1. ferroelectric orthorhombic HfO₂, interstitial Ni (Niᵢ) diffusion, path: the lowest for long-range travel along one line, charge 0: r²SCAN (remark: not checked against measurements) lowest eigenvalue of the saddle-point elastic dipole tensor relative to the orientation-averaged ground state (positive for lattice expansion) -0.8 eV, intermediate principal value of the saddle-point elastic dipole tensor relative to the orientation-averaged ground state (positive = expansive) 3.1 eV, max. principal value of the migration dipole tensor, transition state minus orientational average of the ground state (> 0 for expansion) 14.9 eV